Simulation summary

Calculations on ordered K$_{0.5}$Na$_{0.5}$HO (Pm, No. 6) with DFT-PBEsol yield a conduction-band effective mass of 0.48 m0.